When gaseous ZnCl(O2CH) (name: chloro(formato)zinc) is calculated with ωB97M-V without VV10//ωB97X-D3(BJ) (remark: not checked against measurements), the electronic contribution to the mean static polarizability is 7.90 Å³. We ran ωB97M-V//ωB97X-D3(BJ) on the gas-phase dissociation C2H6⁺ → CH3⁺ + CH3 (parent molecule: ethane) (remark: not checked against measurements) and found that its 0 K dissociation energy is 2.27 eV. We ran HSE06 ΔSCF on r2SCAN+rVV10 geometries on an O atom (in C10H25HfN2O; bonded to C and Hf; accepting an H bond from O) of the adsorbed product of the step O-Hf(NEtMe)3* + tBuOH → O-Hf(NEtMe)2(OtBu)* + HNEtMe (earlier: Hf(NEtMe)4 binds at O-H and loses NEtMe as HNEtMe) on α-cristobalite SiO2(101) with 4.9 Q³ silanols/nm² (areal coverage of 0.61 per square nanometer) (remark: its lab check passed, but had no case like this; the product may have lower forms) and found that its binding energy E_b of the oxygen 1s level with respect to the vacuum level of the surface without adsorbates (calibrated to one measured line) is 536.29 eV and its O 1s chemical shift referenced to the substrate's own O 1s line is -1.66 eV. When interstitial C in 4H-SiC (4H polytype, charge -1, spin 1/2, about Cs symmetry, nucleus: Si with 4 C at 1.78 to 1.90 Å, 1.78 Å from the atom with the most spin, the higher in isotropic coupling's size of 2 such) is calculated with DD-PBE0 on HSE06 geometries, the spin-up minus spin-down electron count in the atom's Voronoi cell is 0.018 electrons. We ran r2SCAN+rVV10 on α-PbO2-type TiO2 with 6 Sn for Ti in 8 formula units (one quasi-random cell, stress-free) (remark: this method missed its lab check; these methods wrongly put other TiO2 phases below rutile; the α-PbO2-type cell's phonons weren't tested) and found that its E_rel (rutile reference) is -11.1 meV per formula unit. We ran r2SCAN+rVV10 on rescaled rev-vdW-DF2 geometries on H absorbed interstitially just beneath the CoSi(100) surface with Co/Si termination (adsorbate density 10.3 H nm⁻² (8/cell), lowest-energy subsurface position of the weakest-bound atom for depths down to 2.15 Å, remaining adsorbates on the surface) (remark: the same calculation in rev-vdW-DF2 missed its lab check on pure metals; the slab may have a lower magnetic state; metastable, as a structure with two adatoms bonded lies lower; reference state: metastable, as a structure with two adatoms bonded lies lower) and found that its energy relative to adsorbed H is 1.08 eV. When an unsupported (0001) film with a thickness of 1.78 nm, made of Co (P63/mmc) (9 monolayers) is calculated with GGA-PBEsol, the maximum atomic magnetic moment is 1.69 μB, the lowest site magnetic moment (largest moment taken as positive) is 1.56 μB and the sum of local magnetic moments per 9-atom cell is 14.44 μB. When an N atom (bonded to 3 C; one of 2 alike) of intact adsorbed 1,3-dimethylimidazol-2-ylidene on non-crystalline Al2O3 carrying 7.2 OH per nm² of surface (areal coverage of 0.90 per square nanometer) is calculated with r2SCAN ΔSCF on r2SCAN+rVV10 geometries (remark: one small patch, and a learned potential made the glass; the surface is metastable, as it has a lower form), the binding energy E_b of the nitrogen 1s level with respect to the vacuum level of the surface without adsorbates (calibrated to one measured line) is 406.71 eV. When the model's 14 Zr atoms bonded to seven O in the amorphous ZrO2 in a stack of (001) silicon with ZrO2 over an interlayer of SiO2 is calculated with PBEsol on HSE06 geometries (remark: atoms' shifts narrowly missed their lab check; one small model of the interface), the mean initial-state Zr 3d BE shift vs. the mean line inside the a-ZrO2 is -0.01 eV, the minimum initial-state ΔBE(Zr 3d) vs. mean line in the a-ZrO2 interior is -0.30 eV and the maximum Zr 3d binding-energy shift in the initial-state approximation, referenced to the mean in the amorphous ZrO2 interior is 0.34 eV. We ran r2SCAN+rVV10//rev-vdW-DF2 on the surface reaction CH3C(C)CH(a) → CH2C(C)CH(a) + H(a) on the N termination of ε-TaN(10-11) (remark: the same calculation in rev-vdW-DF2 missed its lab check) and found that its barrier height from the adsorbed reactant to the transition state is 1.19 eV. We ran DD-r2SCAN on Si on Hf's site in HfO2 (Pca21) (in its lowest form at each charge) (remark: not checked against measurements) and found that its relaxation volume ΔV_rel of the +1 charge state, Fermi energy at the valence band edge is -2.4 Å³ and its relaxation volume for q = +1, E_F at the CBM is -0.6 Å³. When the reaction SiHCl* → Si* + HCl(g) (elimination from an adsorbed fragment; the group's Cl leaves with one of its own H atoms) bridging the two atoms of one dimer (Si and Si) on Si(001) 2×1 surface without co-adsorbates (in-plane supercell area 2.36 nm²) is calculated with RPBE//r2SCAN+rVV10 (remark: not checked against measurements), the overall reaction energy, products separated is 2.09 eV. We ran scalar-relativistic LDA on a neutral Ag atom interacting with a neutral Pb atom in vacuum (lowest potential curve found, separated-atom asymptote set to zero) (remark: not checked against measurements; lacks spin-orbit coupling, which matters here) and found that its interaction energy ΔE_int at 2 Å is 1.247 eV, its interaction energy ΔE_int at 2.2 Å is -1.296 eV and its interaction energy ΔE_int at 2.4 Å is -2.220 eV. When the gas-phase ion-pair formation e⁻ + Nb(NEt2)3 → Nb(NEt2)2⁻ + NEt2⁺ (rearranged) + e⁻ is calculated with PBE0-D3(BJ)//ωB97X-D3(BJ) (remark: not checked against measurements), the thermochemical reaction threshold ΔE(0 K) is 8.17 eV. When an isolated pair of neutral Mo atoms (lowest electronic state found, spin-unrestricted) is calculated with scalar-relativistic r2SCAN, the ⟨S²⟩ at 0.7 Å is 2.01, the ⟨S²⟩ at 0.8 Å is 0.45, the ⟨S²⟩ at 0.9 Å is 0.00, the ⟨S²⟩ at 1 Å is 0.10, the ⟨S²⟩ at 1.1 Å is 0.26 and the ⟨S²⟩ at 1.2 Å is 0.37. We ran RPBE//rev-vdW-DF2 on CH3Cl adsorbed on Al-terminated θ-CuAl2(001) (remark: the same calculation in rev-vdW-DF2 missed its lab check) and found that its adsorption energy, with more negative values meaning stronger binding is 0.05 eV and its formation energy E_f with respect to gaseous CH4, HCl and H2 is 0.98 eV. When CF2 on clean AlN(10-10) (coverage 1.08 per nm², reacted: split into CF (on Al and N) and F (on Al), 1 C-F bond opened) is calculated with rev-vdW-DF2//r2SCAN+rVV10 (remark: not checked against measurements; other products may be lower), the reactive adsorption energy relative to the gas-phase molecule (negative = exothermic) is -4.87 eV. We ran r2SCAN+rVV10 on the reaction Sc* + 3 Hacac(g) → Sc vacancy holding 3 H + Sc(acac)3(g) at a top Sc atom (originally bonded to 5 O) on (111)-oriented bixbyite Sc2O3 with a clean surface (1.67 nm² slab cell) (remark: this method missed its lab check on which materials etch; the last uptake includes an O atom's return to its site) and found that its net reaction energy per atom removed is -1.50 eV. We ran r2SCAN+rVV10 on the reaction Si-N + H2 → Si-H + H-N of one molecule with one Si-N bond in hydrogenated a-SiCN containing 39 atom % H (Si36N22C28H54 supercell) (one site chosen for a low TS, d(Si–N) = 1.75 Å, neighbors: 2 N + 2 C (attacked Si), 1 H + 2 Si (leaving N), angles to the bond at N = 108°, 115°) (remark: this method missed its lab check on reaction energies; the glass is a bond-switching model; the attacked bond doesn't fully break) and found that its ΔE_r with respect to the isolated gas molecule and the empty glass host (exothermic if < 0) is 0.83 eV. When gaseous NCl2Br⁺ (doublet, cation of: bromodichloroamine) is calculated with ωB97X-D3(BJ), the vibrational zero-point energy is 0.182 eV. We ran r²SCAN on GaAs (F-43m) with C on 3.7% of the Ga sites (8.1×10²⁰ cm⁻³) (periodic array of neutral dopants, at the undoped r2SCAN lattice, no spin-orbit coupling) (remark: not checked against measurements; one dopant per cell can't show mixed charge states) and found that its number of mobile carriers per dopant in the bands of the host is 0.00. We ran ωB97X-D3(BJ) on the gas-phase oxygen transfer MoO2(acac)2 + CO → MoO(acac)2 + CO2 (acac: acetylacetonate) and found that its reaction entropy ΔS_r (298 K, 1 bar) is -1.7 J/(mol K) and its ZPE contribution to the enthalpy of reaction is 8.1 kJ mol⁻¹. When an M-phase (P21/c) Hf0.5Zr0.5O2 (001) film with 6 layers of metal ions and vacuum on both sides (ordering: alternating Hf/Zr planes, biaxial strain: +3%, adsorbates: none) is calculated with r2SCAN+rVV10 (remark: this method missed its lab check), the percentage change from bulk in the separation of cation layers 1 and 2 (labelled from the surface inwards, mean of upper and lower faces) is 4.9 %, the percentage change from bulk in the separation of cation layers 2 and 3 (labelled from the surface inwards, mean of upper and lower faces) is 1.9 % and the percentage change from bulk in the separation of cation layers 3 and 4 (labelled from the surface inwards, mean of upper and lower faces) is 2.1 %. We ran rev-vdW-DF2 on the reaction SiBr3I* → SiBr3* + I* on Si-terminated C49-TiSi2(021) (axes a < c < b) (remark: this method missed its lab check) and found that its barrier height from the adsorbed reactant to the transition state is 0.01 eV and its E_TS relative to the gas-phase reactant is -0.62 eV. When the reaction of H2O2 with Si(OH)2-Si in aqueous solution (Si-Si bond oxidation, (100)-like edge of a Si10 cage cluster capped with H) (explicit solvation by 3 extra waters, 1 molar etchant, oxidation in more than one elementary step) is calculated with ωB97M-V/SMD//B3LYP-D4 (remark: this method missed its lab check), the Gibbs energy change ΔG for forming the prereaction complex from the separated reactants at 25 °C is 21.5 kJ mol⁻¹, the free energy ΔG of the reaction intermediate referenced to infinitely separated reactants (adduct, 25 °C) is 70.8 kJ mol⁻¹, the free energy of the second transition state (formation of the Si-O bond, cleavage of the Si-Si and O-O bonds and 2 hydrogen transfers) with respect to the isolated reactants at 25 °C is 82.2 kJ mol⁻¹ and the G(product complex) − G(separated reactants) at 25 °C is -500.9 kJ mol⁻¹. When one additional La atom in an sp²-bonded amorphous BN network (q = +1, cell-to-cell mean) is calculated with r²SCAN (remark: the glass is a bond-switching model), the Bader charge of La at the start of migration is 2.02 e, the total spin moment at the initial state (IS) of the hop is 0 μB, the first-neighbor distance of La at the starting point of the migration path is 2.39 Å and the E_strain(IS) of the amorphous host, migration is 1.77 eV. When Si–O scission by H3PO4(aq) in [Si(OH)3-OB(OH)3]⁻ (borosilicate glass model) (3 additional explicit H₂O, etchant at 1 mol L⁻¹, associative reaction path) is calculated with PBE0-D3(BJ)/SMD//B3LYP-D4 (remark: this method missed its lab check), the Gibbs energy change ΔG for forming the prereaction complex from the separated reactants at 25 °C is -22.0 kJ mol⁻¹, the Gibbs energy of activation Δ‡G for TS1 measured from the isolated reactants (formation of the Si-O bond, 25 °C) is 38.0 kJ mol⁻¹, the free-energy difference at 25 °C (first intermediate, an adduct, minus separated reactants) is 31.1 kJ mol⁻¹, the G(TS2) − G(separated reactants) for H transfer at 25 °C is 39.6 kJ mol⁻¹, the Gibbs energy ΔG of the 2nd intermediate (addition complex) relative to the infinitely separated reactants at 25 °C is 17.3 kJ mol⁻¹ and the TS3 free energy vs. free reactants (H transfer with Si-O bond rupture, 25 °C) is 25.6 kJ mol⁻¹. When the reaction NiCp(NO)* + H* → Ni(NO)* + CpH* on Si-terminated NiSi2(111) is calculated with r2SCAN+rVV10//rev-vdW-DF2 (remark: this method puts whole depositions too far uphill), the reaction energy at infinite separation of the adsorbed species is -0.20 eV. When an isolated SnO2(100) slab of 6 cation planes built from the α-PbO2-like Pbcn phase (top and bottom surfaces each with 2 HF added per 30 Å², Miller indices of the 4.7 × 5.7 × 5.2 Å cell) is calculated with r2SCAN+rVV10 (remark: the same calculation in HSE06 missed its lab check; sensitive to the arrangement of H; the k-mesh can miss a band edge), the ionisation energy from the bulk band edge (mean of both faces) is 8.63 eV. When a regular Si-O bond near the interface of amorphous SiO2 on amorphous InGaZnO4 (0.4 Å into the amorphous InGaZnO4 from interface 1, total charge 0, reaction: among the atoms of Si-O + a free H atom, a step that breaks In-O, In-O and Zn-O and forms In-O, Zn-O, Zn-O and O-H) is calculated with HSE (remark: one path at one site in one model; a more direct path may be much lower; not checked against measurements), the energy of the transition state relative to the neutral site alone and a free H atom is 0.75 eV. We ran DD-r2SCAN on a substitutional C impurity at the Si site neighboring a H interstitial in β-Si3N4 (lowest formation energy configuration for each q) (remark: not checked against measurements) and found that its relaxation volume ΔV_rel of the -1 charge state, Fermi energy at the valence band edge is -3.0 Å³, its relaxation volume for q = -1, E_F at the CBM is -5.3 Å³, its change in formation energy per unit tensile biaxial strain in the (001) plane for charge state -1 with the Fermi level at the valence band maximum is -65 meV/%, its strain derivative of the defect formation energy for uniaxial stress along [100] (tensile strain positive), charge state -1, E_F at the VBM, minimum over defect orientations is -81 meV/% and its maximum strain derivative of the defect formation energy over orientations, uniaxial tension along [100], charge state -1, Fermi level at the VBM is 42 meV/%. When AlCl3 adsorbed on a full inhibitor layer of butanethiol (bound by BuSH → C4H9S* + ½ H2; 5.7 per nm²), less one molecule per cell, on clean ruthenium (0001) surface (in-plane cell area 1.57 nm²) is calculated with transition-state theory on optB88-vdW//r2SCAN+rVV10 (remark: not checked against measurements; with estimated vibrations), the k_B T² d ln k_des/dT for molecular desorption at 250 °C is 2.07 eV, the common logarithm of k_des in s⁻¹ for the molecularly adsorbed species leaving intact at 150 °C is -7.6, the common logarithm of k_des in s⁻¹ for the molecularly adsorbed species leaving intact at 250 °C is -2.9 and the common logarithm of k_des in s⁻¹ for the molecularly adsorbed species leaving intact at 350 °C is 0.3.